Computed values

rev-vdW-DF2 run on CH3NH* → CH2NH* + H* on Al/Rh-terminated RhAl(110) (remark: this method missed its lab check) finished: activation barrier from the adsorbed reactant = 0.77 eV
DFT-r2SCAN run on the Σ3 (331)/(5 5 11)[1-10] asymmetric tilt grain boundary in fcc Rh finished: shortest Rh-Rh distance = 2.57 Å
BEEF-vdW on rev-vdW-DF2 geometries run on α-quartz SiO2(0001) surface with a geminal silanol density of 9.7 nm⁻², ordered monolayer of the aminosilane C15H35NSi (O-H* + R-SiMe2(NMe2) → O-SiMe2R* + HNMe2, R = undecyl), 2.44 molecules per nm², 2 per cell (remark: this kind of calculation missed its lab check; such changes were mostly too negative) finished: change in work function on coating (the step in the vacuum level, with no band bending) = -0.65 eV
DFT-r2SCAN run on diamond-cubic Ge (space group Fd-3m), Rh on Ge's site, net spin 1 μB at charge 0 and 0 μB at charge -1 (remark: a lower electronic state was found; such energies were too low in their lab check) finished: vertical photoionization energy (electron release from charge -1) = 0.23 eV, vertical emission energy if radiative (hole capture at charge -1) = 0.22 eV
DFT-r2SCAN run on TiSi2 (space group Fddd), Cr on Ti's site at the stacking fault on (001), with a shift of 1/4[110], axes b < a < c finished: Bader charge of Cr (on the site nearest the fault plane) = 0.51 e, distance from Cr to its nearest atom (on the site nearest the fault plane) = 2.488 Å, Bader charge of Cr (far from the fault) = 0.51 e, distance from Cr to its nearest atom (far from the fault) = 2.487 Å, relaxation volume (far from the fault) = -7.5 Å³
r²SCAN+rVV10 run on buckled-dimer p(2×2) phase of the clean (100) face of silicon, Ge2H6 adsorbed, 1.18 nm² cell finished: molecular adsorption energy (negative if bound) = -0.71 eV
DFT-PBEsol run on ordered Hf0.5Zr0.5O2 (space group Pc), F_i migration, an ordered alloy, path: the lowest for long-range travel along one line, charge -1 (remark: a rival form or path lies close; not checked against measurements) finished: migration volume (positive if pressure raises the barrier) = 0.1 Å³, slope of the migration barrier with tensile biaxial strain in the (001) plane = 64 meV/%, slope of the migration barrier with tensile strain under uniaxial stress along [100] = 5 meV/%
DFT-PBEsol run on coincidence interface of W(110) with N-terminated TiN(111), matched at 14:13 surface cells, rotated by 0.8°, TiN strained by 0.8% and -2.2% (remark: not checked against measurements; an idealized interface) finished: work of cleaving inside the W, leaving its interfacial layer attached = 6.71 J/m²
HSE06 ΔSCF run on SiO2 on Si(111), Si atom (bonded to 1 O at 1.62 Å, 1 H at 1.65 Å and 2 Si at 2.31 to 2.32 Å; bonded to the added H; 0.6 Å into the Si from the interface) at interstitial H (charge +1; 0.7 Å into the Si from the interface) in a stack (remark: atoms' shifts narrowly missed their lab check; one small model of the interface; the frozen core made Si's shifts 12% too large in test molecules) finished: core-level Si 2p binding-energy shift (relative to the mean line inside the Si without the defect) = 2.14 eV
ωB97M-V//PBE0-D3(BJ) run on the gas-phase reaction ZrCp2Cl2 + H2O → ZrCp2Cl(OH) + HCl (remark: not checked against measurements) finished: reaction enthalpy at 298 K = 48.4 kJ/mol, Gibbs energy of reaction at 298 K and 1 bar = 47 kJ/mol, Gibbs energy of reaction at 500 K and 1 bar = 46 kJ/mol, Gibbs energy of reaction at 700 K and 1 bar = 44 kJ/mol
transition-state theory on rev-vdW-DF2//r²SCAN+rVV10 run on bare W(110), reaction HfCp(NMe2)3 → C11H22HfN3* + H* (by C-H scission; HfCp(NMe2)3 = (cyclopentadienyl)tris(dimethylamido)hafnium) at a full inhibitor layer of hexafluoroacetylacetone (enol) (bound by Hhfac → C5HO2F6* + ½ H2; 2.0 per nm²), less one molecule per cell,, 1.48 nm² cell, gas at 10 Pa (remark: not checked against measurements; an unconfirmed saddle; assumes that the H is carried off; with estimated vibrations) finished: log10 of the net rate per site in s⁻¹, ignoring competing reactions (150 °C) = 0.1, log10 of the net rate per site in s⁻¹, ignoring competing reactions (250 °C) = 2.6, log10 of the net rate per site in s⁻¹, ignoring competing reactions (350 °C) = 3.5
HSE06 on r²SCAN geometries run on amorphous In-Ga-Zn oxide (In:Ga:Zn = 2:1:1), In atom (neighbours O at 2.06, 2.13, 2.14, 2.19 and 2.24 Å; nearest metal Zn at 2.99 Å; 4.34 Å from the defect) at an O vacancy holding two H (charge +1; as two H on metals; the missing O was bonded to 1 In, 1 Ga and 2 Zn; nearest metals In at 1.8 Å, Zn at 2.2 Å, Zn at 2.2 Å, Ga at 2.3 Å and Zn at 3.5 Å) (remark: a learned potential made the glass; the structure isn't a minimum in HSE06; this method's Ga and In couplings were 30 to 70% too small in two measured radicals; the isotropic part lacks core polarization; this form is never the stable one in HSE06) finished: isotropic ¹¹⁵In hyperfine coupling = -29.3 MHz, principal ¹¹⁵In hyperfine value (smallest in size) = -27.1 MHz, principal ¹¹⁵In hyperfine value (middle in size) = -30.1 MHz, principal ¹¹⁵In hyperfine value (largest in size) = -30.7 MHz
r²SCAN+rVV10 run on hydroxylated monoclinic HfO2(-111) with 2.3×10¹⁴ cm⁻² terminal and 2.3×10¹⁴ cm⁻² bridging OH groups, reaction (O)2Hf(C5H5)(NMe2)* + H2O → (O)2Hf(C5H5)(OH)* + HNMe2 (co-reactant's ligand exchange; following O-H* + HfCp(NMe2)3 → O-Hf(C5H5)(NMe2)2* + HNMe2 and then O-H* + O-Hf(C5H5)(NMe2)2* → (O)2Hf(C5H5)(NMe2)* + HNMe2; the grafted Hf is bonded to three O of the surface), 1.31 nm² cell finished: zero-point correction to the activation barrier (from the adsorbed state) = -0.05 eV, zero-point correction to the transition-state energy (relative to the separated reactants) = 0.07 eV, zero-point correction to the adsorption energy before reaction = 0.12 eV, zero-point correction to the reaction energy (from the separated reactants to the separated products) = 0.05 eV
rev-vdW-DF2 run on bare α-Al2O3(0001), ordered monolayer of the thiol C12H26S (R-SH → RS* + H*, R = dodecyl, H* on a surface anion), 2.56 molecules per nm², 1 per cell (remark: this kind of calculation missed its lab check) finished: monolayer thickness (from the uncoated surface's top atom to the molecules', not counting H) = 9.1 Å
DFT-r2SCAN run on low-density a-InGaZnO4 model with ρ = 5.53 g·cm⁻³, Ga atom (bonded to 4 O; 3.97 Å from the defect) at an O vacancy holding one H (charge +1; as H on metal; the missing O was bonded to 3 In and 1 Ga; nearest metals Ga at 1.9 Å, In at 2.5 Å, In at 2.5 Å, In at 2.6 Å and Ga at 3.3 Å) (remark: not checked against measurements; a learned potential made the glass; without the cell's charged background, about 0.2 eV higher per unit of positive charge; with the core hole its sign may differ) finished: initial-state Ga 1s binding-energy shift (relative to its element's mean in the defect-free film) = 0.07 eV, initial-state Ga 1s binding-energy shift (relative to the same atom without the defect) = -0.03 eV
r²SCAN-D4//ωB97X-D3(BJ) run on the gas-phase ion-pair formation e⁻ + Mo(CO)5(PMe3) → Mo(CO)5⁻ + PMe3⁺ + e⁻ (remark: not checked against measurements) finished: thermochemical threshold energy at 0 K = 7.35 eV
B2GP-PLYP-D3(BJ)//ωB97X-D3(BJ) run on gaseous MoCl3(NH2), name: amidotrichloromolybdenum (remark: the singlet is spin-contaminated, so the true gap is probably about twice this) finished: electronic energy of the singlet relative to the triplet = 0.29 eV
HSE06-D3(BJ)//r²SCAN+rVV10 run on 4H-SiC(0001), with one OH on each top Si atom, etch step (*C)3Si(OH) + HF(g) → (*C)2SiF(OH) + *CH (HF breaking the Si-C back bond), 0.98 nm² cell (remark: on the hexagonally stacked one of this polytype's two terraces) finished: calculated gap of the thin slab with its surface states (before the step) = 3.38 eV, highest occupied level of the slab (before the step, relative to vacuum) = -6.29 eV, lowest unoccupied level of the slab (before the step, relative to vacuum) = -2.91 eV, calculated gap of the thin slab with its surface states (at the transition state) = 3.35 eV, calculated gap of the thin slab with its surface states (with the products adsorbed) = 3.33 eV
HSE06 ΔSCF on r²SCAN+rVV10 geometries run on clean (100) surface of MgO, Cl atom (bonded to Al) of intact adsorbed AlCl3, coverage 0.71 per nm² (remark: not checked against measurements) finished: core-level Cl 2p3/2 binding-energy shift (relative to Cl bonded to Al in gaseous AlCl3) = -2.71 eV
DFT-r2SCAN run on amorphous phase of In-Ga-Zn-O with 1:3:2 cation stoichiometry, O atom (bonded to 2 Ga and 1 Zn; 3.94 Å from the defect) at interstitial H (charge +1; as a hydroxyl; nearest metals Ga at 2.3 Å, Zn at 2.4 Å, Ga at 3.3 Å, Zn at 3.3 Å and Zn at 3.4 Å) (remark: not checked against measurements; a learned potential made the glass; without the cell's charged background, about 0.2 eV higher per unit of positive charge; with the core hole its sign may differ) finished: initial-state O 1s binding-energy shift (relative to its element's mean in the defect-free film) = 0.42 eV, initial-state O 1s binding-energy shift (relative to the same atom without the defect) = 0.24 eV
HSE06 on r²SCAN geometries run on InN (space group P6_3mc), C on In's site at the I1 stacking fault on (0001), charge +1 (remark: not checked against measurements) finished: segregation energy (on the site nearest the fault plane, negative if bound, from the side of the polar fault on which the guest's energy is lower) = 0.223 eV, segregation energy (on the lowest site near the fault, negative if bound, from the side of the polar fault on which the guest's energy is lower) = -0.006 eV
r²SCAN on r²SCAN+rVV10 geometries run on fluorosilicate glass (SiOF) with 7% F (modelled as Si36F8O68), reaction Si-F + NH3 → Si-NH2 + HF of one molecule with one Si-F bond, lowest found in a search over such bonds (remark: the same calculation in r2SCAN+rVV10 missed its lab check on reaction energies; the glass is a bond-switching model) finished: reaction energy (from the free gas and the empty glass, with the by-product removed to the gas, negative if favourable) = 0.81 eV
PBE0-D3(BJ)//ωB97X-D3(BJ) run on the gas-phase dissociative ionization e⁻ + C6H5F → C6H4F (SMILES Fc1[c]cccc1) + H⁺ + 2 e⁻, parent molecule: fluorobenzene finished: thermochemical threshold energy at 0 K = 18.40 eV
r²SCAN+rVV10 run on ZrO2:Y,W (12.5 and 6.25 cat%, respectively) in the monoclinic P21/c phase, stress-free, one quasi-random Zr26Y4W2O64 cell finished: monoclinic angle = 98.9 degrees, volume per cation site = 35.33 Å³